Simulation summary

[r2SCAN] Mg2In2Ga15 (R-3m, #166): Re(ε) at 633 nm = -38, imaginary part of the dielectric constant at a wavelength of 633 nm = 32
[r2SCAN] Mg2Pd8P (P4/mmm): Re(ε) at 633 nm = -7.0, imaginary part of the dielectric constant at a wavelength of 633 nm = 23
[r2SCAN] NiRh2Al3 (P4/mmm, #123): Re(ε) at 633 nm = -2.2, imaginary part of the dielectric constant at a wavelength of 633 nm = 12
[r2SCAN] GdMg3 (Fm-3m, #225): Re(ε) at 633 nm = -3.9, imaginary part of the dielectric constant at a wavelength of 633 nm = 23
[r2SCAN] Y6ZnAl5 (Cmmm): Re(ε) at 633 nm = -1.3, imaginary part of the dielectric constant at a wavelength of 633 nm = 31
[r2SCAN] CaAg2Al2 (I4/mmm, #139): Re(ε) at 633 nm = -11, imaginary part of the dielectric constant at a wavelength of 633 nm = 15
[r2SCAN+rVV10] BaLa2Te3 (P-3m1, #164): Re(ε) at 633 nm = 1.9, imaginary part of the dielectric constant at a wavelength of 633 nm = 3.3
[r2SCAN] Ba3In2Ga2Ge4 (P-3m1): Re(ε) at 633 nm = 8.1, imaginary part of the dielectric constant at a wavelength of 633 nm = 15
[r2SCAN] YHfCo4 (F-43m, #216): Re(ε) at 633 nm = 0.07, imaginary part of the dielectric constant at a wavelength of 633 nm = 34
[r2SCAN] LaRu2Al2B (P4/mmm): Re(ε) at 633 nm = 6.2, imaginary part of the dielectric constant at a wavelength of 633 nm = 13
[r2SCAN] SrCa5Ga6 (Cmmm, #65): Re(ε) at 633 nm = -12, imaginary part of the dielectric constant at a wavelength of 633 nm = 11
[r2SCAN] CaPt2Si2 (I4/mmm, #139): Re(ε) at 633 nm = -12, imaginary part of the dielectric constant at a wavelength of 633 nm = 18